With a hydrogen-like model (on r²SCAN's band mass), we obtain for an Al-on-Zn substitution (Al_{Zn}) in tetragonal CdZnSn2As4 (I-4) (remark: a hydrogen-like estimate) a defect's deepest level by HSE06, from the nearer band edge of 0.00 eV and a Al's donor level below the conduction-band bottom, by HSE06 of 0.00 eV.

Calculations on hexagonal La5Si3 (10-12) (P63/mcm) with r²SCAN yield a work function of 2.9 eV.

With GGA-PBEsol, we obtain for orthorhombic ordered TiGe0.5Si1.5 (C2221) a volume of 14 Å³/atom.

With HSE06+TS (on r²SCAN+rVV10's structures), we obtain for triclinic Na2Mg(SO3)2·2H2O (P-1) (scheme: MBD-FI, parts: layers) (remark: unreliable with an alkali metal) an exfoliation energy in HSE06+TS of 47.3 meV/Å².

Calculations on tetragonal Sr3Al2O6 (I4/mmm) with DD-r²SCANH with spin-orbit coupling yield an excess of the least direct gap over the band gap by DD-r2SCANH of 0.16 eV.

With r²SCAN+rVV10, we obtain for triclinic Cs2PSe5 (P-1) a density of 4.15 g/cm³, an energy above competing phases of 1 meV/atom and a cohesive energy of 3.11 eV/atom.

With the study of a defect in DD-RSH-CAM (with r²SCAN+rVV10's lattice and size correction), we obtain for interstitial F in wurtzite ZnTe (P63mc) a defect's donor level by DD-RSH-CAM, below the conduction-band bottom of 2.56 eV, a defect's acceptor level by DD-RSH-CAM, above the valence-band top of 0.28 eV and a defect's deepest level by DD-RSH-CAM, from the nearer band edge of 0.28 eV.

Calculations on Ta2NiAs (P21/m) with r²SCAN yield a net magnetic moment of 0.0 μB/atom.

With r²SCAN+rVV10, we obtain for the (102) surface of LiCuGa2Te4 (I-4) a surface energy of 0.5 J/m2.

With r²SCAN, we obtain for orthorhombic Ba2Ir2O7 (Imm2) (remark: the magnetic order is undecided) a net magnetic moment of 0.0 μB/atom.

With r²SCAN+rVV10, we obtain for monoclinic Mg4AgIn7 (C2/m) a shear modulus of 14 GPa and a Young's modulus of 38 GPa.

With r²SCAN, we obtain for the (112) surface of ScCu3 (I4/mmm) an adsorption energy of F by r2SCAN of -2.085 eV.

Calculations on orthorhombic Cs2Mn2Cl7 (Cmmm) with r²SCAN+U+rVV10 yield a calculated band gap of 0.0 eV.

Calculations on a neutral missing Ag atom (v_{Ag}) in tetragonal Ag2MgGeTe4 (I-42m) (Ag-rich growth conditions) with r²SCAN+rVV10 yield a formation energy of 0.2 eV.

With r²SCAN, we obtain for the (011) surface of Nb36PtSi23 (Pmm2) a surface energy of 2.2 J/m2.

Calculations on orthorhombic CePtSi2 (110) (Cmcm) with r²SCAN yield a surface energy of 1.4 J/m2.

With r²SCAN, we obtain for hexagonal TiVGaN (P63mc) a net magnetic moment of 0.0 μB/atom.

With r²SCAN, we obtain for orthorhombic Hf2Co3Si4 (Pbcn) a net magnetic moment of 0.0 μB/atom.

Calculations on hexagonal Ti4ZnN2 (P63/mmc) with r²SCAN yield a net magnetic moment of 0.0 μB/atom.

With r²SCAN, we obtain for the (111) surface of CoPt3 (Pm-3m) an adsorption energy of whole H2O in r2SCAN of -0.55 eV.

With GGA-PBEsol, we obtain for monoclinic CuAsO4 (C2/c) a bulk modulus of 29 GPa.

With r²SCAN, we obtain for cubic Ti6InBi (221) (Pm-3) a work function of 3.8 eV.

Calculations on tetragonal Gd2Zn (I4/mmm) with r²SCAN yield a formation energy of -0.2 eV/atom.

Calculations on tetragonal BeSnSb2 (I-42d) with r²SCAN+rVV10 yield a surface energy of the lowest termination of the easiest face of 0.64 J/m².